First-principles data

crystal; symmetry; case; functional; remark; result
C2TaTi; #166; substitutional tungsten impurity at the titanium site, 1 in 7; PBEsol; -; density of electronic states g(E) within roughly 0.4 eV on either side of the Fermi level 0.303 states/eV per atom
Cu2Te2Tl; #139; -; LDA; -; density of electronic states g(E) within roughly 0.4 eV on either side of the Fermi level 0.370 states/eV per atom
Ir2Ni; -; thin film exposing the (0001) face, about 13 Å thick ({111} on the underlying cubic axes), with Pd for the outermost Ir; r2SCAN; -; "density of electronic states g(E) within roughly 0.2 eV on either side of the Fermi level 0.883 states/eV per atom; near-E_F spin polarization -19.81 %; maximum local spin moment 1.023 Bohr magnetons"
hexagonal NiTe; -; neutral tellurium antisite on the nickel site, under +0.5% of biaxial strain in the (0001) plane, 32-atom cell, Te-rich; PBE; doubtful: it includes the strain energy of another functional's geometry; E_f 4.19 eV